DFT results

Calculations on the point defect Zr<sub>C</sub> in diamond (carbon) (charge +1, spin 1/2, about Cs symmetry, nucleus: C with 4 C at 1.49 to 1.58 Å and 1 Zr at 2.54 Å, 1.49 Å from the atom with the most spin, mean of 2 alike) with r²SCAN on HSE06 geometries (remark: in a test radical the isotropic part was over 25% off the all-electron value) yield an isotropic ¹³C hyperfine coupling a of -3.74 MHz and an axial ¹³C hyperfine coupling b (A∥ = a + 2b) of 3.14 MHz.